Within r²SCAN, copper cobaltite in I41/amd is found to have a net magnetization of 0.0 μB per atom.

Sm4EuNi3C in Pmmn was studied in r²SCAN (remark: 4f moments left out), where its maximum local moment m_max equals 7.39 Bohr magnetons, its μ_0M_s equals 0.00 T, its absolute spin polarisation at the Fermi level equals 0.00 % and its energy gain of the FM state over the most stable alternative spin configuration equals -26 meV per magnetic atom.

Be3WN4 in P-43m was studied in r²SCAN, where its net magnetization equals 0.0 μB per atom.

Within r²SCAN, ScIn3O6 in Ia-3 is found to have a calculated energy gap of 2.6 eV.

Within r2SCAN+rVV10, ordered SnTe0.5S0.5 in R-3m is found to have a formation energy of -0.3 eV per atom.

GeRuO4 in P21/c was studied in r²SCAN, where its bulk modulus equals 256 GPa.

RbCuCoO2 in P2/c was studied in r2SCAN+U, where its formation energy equals -1.1 eV per atom.

beta-TeO2 in Pbca was studied in G₀W₀@r2SCAN (with r2SCAN's spin-orbit coupling added), where its calculated smallest direct gap from G0W0 with spin-orbit coupling equals 3.76 eV and its smallest vertical gap minus band gap by single-shot GW including spin-orbit effects equals 0.00 eV.

Within r²SCAN, Ni2TiS4 in P2/m is found to have a maximum local moment m_max of 1.20 Bohr magnetons, a μ_0M_s of 0.00 T and an absolute spin polarisation at the Fermi level of 0.00 %.

YRhO3 in Pnma was studied in r2SCAN+rVV10, where its elastic shear modulus equals 79 GPa and its Young's modulus (Y) equals 211 GPa.

Within r²SCAN, ScNi4S2 in P42/mnm is found to have a V/N of 12 Å³/atom.

Within HSE, NH4CrCl3 in Cc is found to have a calculated E_g^dir of 3.37 eV.

CaPt3P2F2 in C2/m was studied in r²SCAN, where its density equals 9.34 g cm⁻³, its energy above the convex hull of competing phases equals 150 meV atom⁻¹, its crystal binding energy relative to isolated atoms equals 5.24 eV per atom and its N(E_F) equals 0.25 per eV per atom.

Within r²SCAN, BaTcO3 in Pm-3m is found to have a maximum local moment m_max of 1.49 Bohr magnetons, a μ_0M_s of 0.00 T and an energy gain of the FM state over the most stable alternative spin configuration of -413 meV per magnetic atom.

CuFeRh2O5 in P-6m2 was studied in r2SCAN+U, where its resultant moment per magnetic site with spin orientations relaxed equals 0.00 Bohr magnetons.

Ge2SeS in P21/m was studied in TASK, where its calculated TASK lowest direct band gap minus fundamental band gap equals 0.46 eV.